Calculated properties

the reaction CH2CHC* → CH2* + CHC* on Co/Si-terminated CoSi(100) precovered with 15.4 Si per nm² (1.17 nm² cell) was studied in harmonic transition-state theory on rev-vdW-DF2 (remark: this method missed its lab check on clean surfaces' barriers; the barrier may be too high, as the path starts above the reactants' lowest state), where its log10 of the forward rate constant in s⁻¹ at 200 °C equals -13.7, its log10 of the forward rate constant in s⁻¹ at 300 °C equals -9.2 and its log10 of the forward rate constant in s⁻¹ at 400 °C equals -6.0.

Within r²SCAN + Boltzmann transport, D019 Al3Y(0001) with one adsorbed C atom per cell (137 Å² surface cell) (remark: this method missed its lab check on pure metals; includes a change of the whole surface's reconstruction) is found to have a 1 − p, with p the Fuchs specularity parameter (0 for specular reflection) of 0.719, a surface-scattering contribution to the resistivity–thickness product per surface, thick-film limit of 43.13 μΩ cm nm, a σ_diff per defect of 53.4 Å² and a surface-defect resistivity increase times thickness, referred to the clean surface, per 1 nm⁻² of defects of 32.03 μΩ cm nm.

adsorbed CH3O on the (0001) surface of ruthenium (1.02 nm² cell) was studied in rev-vdW-DF2, where its surface work function at 5.9 adsorbates/nm² equals 3.33 eV, its Bader net charge per adsorbed species (mean) at 5.9/nm² equals -0.51 e, its surface work function at 6.9 adsorbates/nm² equals 3.22 eV, its Bader net charge per adsorbed species (mean) at 6.9/nm² equals -0.52 e, its surface work function at 7.9 adsorbates/nm² equals 3.50 eV and its Bader net charge per adsorbed species (mean) at 7.9/nm² equals -0.50 e.

Be-doped rock-salt MgO (4 Be replacing Mg in 16 formula units) (one quasi-random cell, (001) film at +1% biaxial strain, space group P1, pseudocubic axes a ≤ b) was studied in PBEsol (remark: the same calculation in PBEsol on the r2SCAN+rVV10 structure missed its lab check), where its clamped-ion permittivity ε∞,a equals 3.20, its high-frequency dielectric constant along b equals 3.21 and its ε^∞_cc equals 3.18.

a shorted capacitor of tetragonal (P4mm) PbTiO3 (001) between Pt(001) electrodes (17 cation planes thick, ending in TiO2, fcc Pt strained to fit the film, abrupt single-domain model, with Zr in place of all the outermost cations at its top interface, polarized toward the top interface) was studied in r²SCAN+rVV10 (remark: not checked against measurements; a band edge is near the Fermi level in r2SCAN+rVV10, so carriers may spill into the film), where its out-of-plane internal field E_int in the film (positive if parallel to the polarization) equals 2.2 MV/cm.

Within r²SCAN, an O atom (bonded to 2 In, 1 Ga and 1 Zn; 3.57 Å from the defect) at an O vacancy (charge +2; the missing O was bonded to 2 In and 1 Zn; nearest metals Zn at 2.0 Å, In at 2.5 Å, In at 2.6 Å, Zn at 2.8 Å and Zn at 3.0 Å) in amorphous InGaZnO4 (cooled at 270 K/ps) (remark: such values missed their lab check; a learned potential made the glass; includes a lasting rearrangement of the glass) is found to have an electric quadrupole coupling constant C_Q of the O-17 nucleus of 3.12 MHz and an EFG asymmetry parameter η of 0.21.

The H–vacancy complex in Al in Fm-3m (vacancies in equilibrium, under 1 bar of H2, if no compound forms) was studied in r²SCAN (remark: not checked against measurements), where its log₁₀ solubility of H (H/host atomic ratio) at 100 °C equals -18.1, its log₁₀ solubility of H (H/host atomic ratio) at 400 °C equals -11.1 and its log₁₀ solubility of H (H/host atomic ratio) at 800 °C equals -7.9.

Within PBEsol, Pt7Li in Fm-3m (r2SCAN structure) is found to have an average Fermi velocity of 5.13 ×10⁵ m/s.

Within PBEsol on r²SCAN+rVV10 geometries, rutile TiO2 with 1 V for Ti and 1 N for O in 8 formula units (lowest arrangement found, stress-free, space group Cm, the ideal rutile cell's axes a ≤ b) (remark: not checked against measurements) is found to have a site-averaged aa component of the V Born effective charge tensor of 5.36 e, an average Born effective charge of V along the b axis of 5.36 e, a mean V Born charge Z* parallel to the c axis of 6.42 e, a site-averaged aa component of the Ti Born effective charge tensor of 6.14 e, an average Born effective charge of Ti along the b axis of 6.14 e and a mean Ti Born charge Z* parallel to the c axis of 7.48 e.

Within r²SCAN with semicore states, a Zn atom (bonded to 4 O at 1.89 to 2.22 Å) in amorphous ternary oxide containing indium and zinc in a mole ratio of 1 to 3 (defect-free, quenched sample 4) (remark: such values missed their lab check; a learned potential made the glass) is found to have a ⁶⁷Zn C_Q of 35.3 MHz.

GaMe3 adsorbed on bare TiN(100) (coverage 0.86 per nm², intact) was studied in rev-vdW-DF2, where its min. d(Ga–N), adsorbate Ga to surface N equals 2.11 Å.

the gas-phase reaction Al(C2H5)F2 → Al(CH2)F2 + CH3 was studied in ωB97M-V//PBE0-D3(BJ) (remark: not checked against measurements), where its ΔrH(298 K) equals 350.5 kJ/mol.